When hexagonal cesium silver gold telluride (Cs2AgAuTe2) (space group P-6m2, hexagonal) is calculated with LDA+SOC, the formation energy is -0.65 eV/atom. When orthorhombic Ga4GeO4 (space group Cmc21, orthorhombic) is calculated with DFT-PBEsol, the hole mass (harmonic mean over directions) is 2.425 m_e. When trigonal SrRuTeO6 (space group P312, trigonal) ((0001) biaxial strain, ε = -2.25%) is calculated with DFT-PBEsol, the volume is 13.8 Å³/atom. When triclinic C6H28N6S6Si2 (space group P-1, triclinic) is calculated with PBEsol+D3, the calculated smallest direct gap is 3.296 eV. We ran DFT-r2SCAN on cubic cesium rubidium indium fluoride (Cs2RbInF6) (space group Fm-3m, cubic) and found that its calculated smallest direct gap is 6.595 eV. We ran DFT (LDA) on cubic U-Ni-In compound UNi4In (space group F-43m, cubic) (uniaxial strain ε = +1.5% along [110]) and found that its density of states within about 0.2 eV of the Fermi level is 1.550 states/eV per atom and its largest spin moment on one atom is 0.000 μB. We ran PET-OMat-S (machine-learned potential) on monoclinic Bi2GaSbTe6 (space group Pm, monoclinic) (Pm ordering, 50% unlike pairs) (remark: doubtful: it includes the strain energy of another functional's geometry) and found that its energy relative to the Pm order with 30% unlike pairs is -0.974 meV/atom. We ran DFT-r2SCAN on triclinic ordered Sr2Sn0.75Ge0.25P2 (space group P1, triclinic) (remark: doubtful) and found that its hole mass (harmonic mean over directions) is 1.054 m_e. We ran DD-RSH-CAM on Mg4Zn4S7Se (space group P3m1) (-1.5% biaxial strain in the (10-10) plane) and found that its calculated smallest direct gap is 3.793 eV. We ran DFT (LDA) on Hf3PtSe8 (space group P-3m1) (-4.5% biaxial strain in the (0001) plane) and found that its density of states within about 0.4 eV of the Fermi level is 0.172 states/eV per atom. When orthorhombic Hf-In-Sn compound Hf4InSn (space group Cmmm, orthorhombic) is calculated with DFT-HSE06 (remark: doubtful: it includes the strain energy of another functional's geometry), the formation energy is -0.27 eV/atom. We ran DD-PBE0 on monoclinic C6Br6 (space group P21/c, monoclinic) and found that its calculated band gap is 4.38 eV. When Ag8CuBi3 (space group P3m1) is calculated with DFT-r2SCAN, the volume is 21.1 Å³/atom. When VCrPt6 (space group P4/mmm) is calculated with DFT-PBEsol, the formation energy is -0.36 eV/atom. When HfMo2C2 (space group R-3m) is calculated with DFT-r2SCAN, the density of states within about 0.2 eV of the Fermi level is 0.522 states/eV per atom. When monoclinic Co-Cu-Al compound Co2Cu4Al (space group C2/m, monoclinic) is calculated with DFT-PBEsol, the lattice constant a is 10.50 Å, the lattice constant b is 2.589 Å, the lattice constant c is 6.192 Å, the density is 8.372 g/cm³, the mean distance to the nearest neighbour is 2.440 Å and the β of the conventional cell is 109.9 °. When rhombohedral ordered In0.2Al0.8As0.8Sb0.2 (space group R3m, rhombohedral) ((0001) biaxial strain, ε = -0.5%) is calculated with SCAN, the calculated band gap is 0.92 eV. We ran MACE-MPA-0 (machine-learned potential) on tetragonal Cr-Fe-Cu compound CrFe2Cu (space group I4/mmm, tetragonal) and found that its bulk modulus is 125 GPa. We ran PET-OMat-S (machine-learned potential) on Nb3VMoC5 (space group Cm) (remark: without LO-TO splitting) and found that its highest zone-center phonon is 652 cm-1. We ran PET-MAD-S 1.6 (machine-learned potential) on rhombohedral ordered Cs0.5Rb0.5BrCl2 (space group R-3m, rhombohedral) and found that its bulk modulus is 12 GPa. When BaSrCdLaTe4 (space group Imma) (Imma order with 100% unlike pairs) is calculated with WC, the density of states within about 0.4 eV of the Fermi level is 0.556 states/eV per atom. When Ta8NbV5 (space group Pm) is calculated with DFT-r2SCAN, the volume is 16.4 Å³/atom. When tetragonal Nb-Mo-Ru compound Nb3MoRu2 (space group P4/mmm, tetragonal) ((001) biaxial strain, ε = +1%) is calculated with DFT-r2SCAN, the volume is 16.3 Å³/atom. We ran DFT-r2SCAN on Ba3Sr5Mg (space group Imm2) (+0.75% biaxial strain in the (010) plane) and found that its density of states within about 0.2 eV of the Fermi level is 1.063 states/eV per atom, its energy relative to the unstrained cell is 0.299 meV/atom and its mean in-plane stress, positive in tension is 0.134 GPa.